First-principles data

At the LC-ωPBE level, RbLaSeTe (R3m) shows a V/N of 36.8 Å3/atom.
At the HSE06@PBE level, Ca2PBr (R-3m) shows a calculated minimum direct energy gap of 2.718 eV.
At the PET-OMat-S (machine-learned potential) level, YScC (P2/m) shows a lowest optical phonon frequency at Γ (imaginary shown as negative) of 125.0 1/cm.
According to DFT (r2SCAN), LiInSb (P-3m1) has a V/N of 27.7 Å3/atom.
According to DFT (r2SCAN), Ti3Zn2Cd (Cmmm) (on the lattice of Ti3Zn2Ga) has a net magnetic moment μ of 0.44 μB/atom.
According to PBEsol+DMFT, MnCo2Ge (Fm-3m) has a largest lasting magnetic moment of any d shell in the paramagnetic regime of 3.404 Bohr magnetons and a max. d-shell μ_inst of 3.584 Bohr magnetons.
According to DFT (r2SCAN), Ta2Nb7 (C2/m) (+1% biaxial strain in the (100) plane) has an average DOS within approximately ±0.2 eV of the Fermi level of 1.394 states/eV per atom, a strain energy Es of 1.481 meV/atom and a ⟨σ∥⟩ (tension positive) of 1.096 GPa.
At the hybrid DFT (HSE06) level, LaAgSb (P63/mmc) shows an average DOS within approximately ±0.2 eV of the Fermi level of 0.536 states/eV per atom.